Compound	Symmetry	System	Method	Remark	Result
Fe7Pd	Cmmm	-1% uniaxial strain along [100]	EAM (force field)	-	energy relative to the unstrained cell 0.438 meV/atom; uniaxial stress, positive in tension -1.157 GPa
PtSiTi	F-43m, cubic	uniaxial [001] strain of +0.5%	DFT (PBE)	-	energy relative to the unstrained cell 0.143 meV/atom; uniaxial stress, positive in tension 0.620 GPa
trilithium bismuthide	P63/mmc, hexagonal	uniaxial [11-20] strain of +2.4%	vdW-DF-C09	-	energy relative to the unstrained cell 2.395 meV/atom; uniaxial stress, positive in tension 1.394 GPa
Co3Cu2	P3m1	+2% biaxial strain in the (0001) plane, other dimensions held	DFT (PBE)	doubtful	energy relative to the unstrained cell 11.46 meV/atom
AlGa2In3N6	Cm, monoclinic	+1% strain along [001], no Poisson relaxation	GFN1-xTB (tight binding)	-	energy relative to the unstrained cell 0.601 meV/atom; uniaxial stress, positive in tension 1.298 GPa
CoCu	R-3m, rhombohedral	uniaxial [11-20] strain of -1.5%	MACE-MPA-0 (machine-learned potential)	-	energy relative to the unstrained cell 1.931 meV/atom; uniaxial stress, positive in tension -3.692 GPa
ordered W0.75Mo0.25S0.5Se1.5	P3m1, trigonal	+1.6% (0001) biaxial strain	PBE+D3(BJ)	-	energy relative to the unstrained cell 7.084 meV/atom; mean in-plane stress, positive in tension 3.703 GPa
ordered In0.2Ga0.8P0.6As0.4	R3m, rhombohedral	uniaxial [0001] strain of +3%	GFN1-xTB (tight binding)	-	energy relative to the unstrained cell 7.014 meV/atom; uniaxial stress, positive in tension 3.203 GPa
Laves phase Bi2K	-	+2.4% (001) biaxial strain	DFT (PBEsol)	doubtful: the k-mesh, or the interpolation on it, may be too coarse	energy relative to the unstrained cell 1.180 meV/atom; mean in-plane stress, positive in tension 0.544 GPa
GePb2Se3	P-3m1, trigonal	+1% (10-10) biaxial strain	DFT (PBE)	-	energy relative to the unstrained cell 1.554 meV/atom; mean in-plane stress, positive in tension 0.889 GPa
Fe3Ni2Pt	C2/m, monoclinic	+3% (001) biaxial strain	EAM (force field)	-	energy relative to the unstrained cell 0.185 meV/atom; mean in-plane stress, positive in tension -2.481 GPa
Li2Pd7Pt7	Cm, monoclinic	-0.8% (010) biaxial strain	PET-OMat-S (machine-learned potential)	-	energy relative to the unstrained cell 1.583 meV/atom; mean in-plane stress, positive in tension -2.159 GPa
ordered W0.75Mo0.25	P2/m, monoclinic	uniaxial [100] strain of +1.5%	EAM (force field)	-	energy relative to the unstrained cell 4.006 meV/atom; uniaxial stress, positive in tension 5.299 GPa
Ta2O5	Pmmn	+1% biaxial strain in the (100) plane	CHGNet 0.3.0+D3(BJ) (machine-learned potential)	-	energy relative to the unstrained cell 2.859 meV/atom; mean in-plane stress, positive in tension 2.936 GPa
As2Ga3P	Imm2, orthorhombic	+1.12% shear deformation between [010] and [100]	GFN1-xTB (tight binding)	-	energy relative to the unstrained cell 0.197 meV/atom; shear stress 0.247 GPa
ordered Ga0.75Al0.25As0.75Sb0.25	Cm, monoclinic	+1.8% shear deformation between [010] and [100]	MACE-MPA-0 (machine-learned potential)	-	energy relative to the unstrained cell 0.534 meV/atom; shear stress 0.382 GPa
AgIn2	R3m	+0.75% uniaxial strain along [11-20]	PET-MAD-S 1.6 (machine-learned potential)	doubtful: the cells may differ in a second way, such as a distortion that only some of them made, so their differences needn't come from the stated change	energy relative to the unstrained cell -12.58 meV/atom; uniaxial stress, positive in tension 0.858 GPa
In2AlGaN4	P3m1	+1.6% uniaxial strain along [11-20]	SevenNet-l3i5 (machine-learned potential)	-	energy relative to the unstrained cell 1.908 meV/atom; uniaxial stress, positive in tension 2.800 GPa
GeSi2	C2/m, monoclinic	uniaxial [100] strain of +3.6%	DFT (LDA)	-	energy relative to the unstrained cell 13.64 meV/atom; uniaxial stress, positive in tension 5.927 GPa
ordered Na0.5Li0.5NbO3	R3, rhombohedral	+2% strain along [0001], no Poisson relaxation	PET-OMAD-S+D3(BJ) (machine-learned potential)	-	energy relative to the unstrained cell 2.889 meV/atom; uniaxial stress, positive in tension 4.027 GPa
rutile GeO2	P42/mnm	+1.5% uniaxial strain along [001], other dimensions held	PET-OMAD-S (machine-learned potential)	-	energy relative to the unstrained cell 3.366 meV/atom; uniaxial stress, positive in tension 7.513 GPa
PdCo	R-3m	-2.25% biaxial strain in the (0001) plane, other dimensions held	MACE-MPA-0 (machine-learned potential)	not the ground state	energy relative to the unstrained cell 20.04 meV/atom; mean in-plane stress, positive in tension -11.39 GPa
Al2BrCl2P	P2/m, monoclinic	+4.5% shear deformation between [001] and [010]	PET-OMat-S+D3(BJ) (machine-learned potential)	-	energy relative to the unstrained cell 1.420 meV/atom; shear stress 0.363 GPa
W2S3Se	Cm	-1% biaxial strain in the (100) plane	PBE0	doubtful: it includes the strain energy of another functional's geometry	energy relative to the unstrained cell 4.361 meV/atom
Cd2S2SeZn	I-4m2, tetragonal	+1% (001) biaxial strain, out-of-plane dimension fixed	Stillinger-Weber (force field)	-	energy relative to the unstrained cell 2.278 meV/atom; mean in-plane stress, positive in tension 1.496 GPa
OSb2Se2	P4/nmm, tetragonal	uniaxial [100] strain of -3%	SevenNet-0+D3(BJ) (machine-learned potential)	-	energy relative to the unstrained cell 3.182 meV/atom; uniaxial stress, positive in tension -1.538 GPa
ordered Cd0.5Hg0.5Te	P4/mmm, tetragonal	+1.5% strain along [001], no Poisson relaxation	PET-OMat-S (machine-learned potential)	-	energy relative to the unstrained cell 1.523 meV/atom; uniaxial stress, positive in tension 1.091 GPa
ordered Zr0.25Hf0.75O2	C222, orthorhombic	+1% (010) biaxial strain	PET-OMat-S+D3(BJ) (machine-learned potential)	-	energy relative to the unstrained cell 2.572 meV/atom; mean in-plane stress, positive in tension 2.906 GPa
CdMg3O6Zn2	Cm, monoclinic	+2.4% (001) biaxial strain	MACE-MPA-0 (machine-learned potential)	-	energy relative to the unstrained cell 7.344 meV/atom; mean in-plane stress, positive in tension 3.631 GPa
Cu3Pt2	R-3m, rhombohedral	-1% (11-20) biaxial strain	PET-OMat-S (machine-learned potential)	-	energy relative to the unstrained cell 2.690 meV/atom; mean in-plane stress, positive in tension -3.188 GPa
CoMnO6Sr2	Fm-3m, cubic	-2.4% strain along [110], no Poisson relaxation	SevenNet-l3i5 (machine-learned potential)	-	energy relative to the unstrained cell 4.189 meV/atom; uniaxial stress, positive in tension -4.965 GPa
ordered Hf0.5Ti0.5SiO4	Pm, monoclinic	-3% (001) biaxial strain	PET-MAD-S 1.6 (machine-learned potential)	-	energy relative to the unstrained cell 22.40 meV/atom; mean in-plane stress, positive in tension -12.64 GPa